When a hydroxyl's O at interstitial H (charge +1) in amorphous In-Ga-Zn oxide (In:Ga:Zn = 4:1:1) is calculated with r2SCAN with a full core hole (remark: such values missed their lab check; a learned potential made the glass; some sites aren't minima in HSE06; some sites include a lasting rearrangement of the glass), the O K-edge XAS centroid shift std. dev. (1σ, 16 sites) is 0.20 eV, the shift of the centroid of the O K-edge absorption (relative to the same atom without the defect, mean over the 3 sites where it's bonded to 2 In) is 1.08 eV, the average shift in the center of gravity of the O K-edge absorption relative to the same atom without the defect (5 sites with 2 In and 1 Zn nearest neighbors) is 1.06 eV and the shift of the centroid of the O K-edge absorption (relative to the same atom without the defect, mean over the 5 sites where it's bonded to 3 In) is 1.02 eV.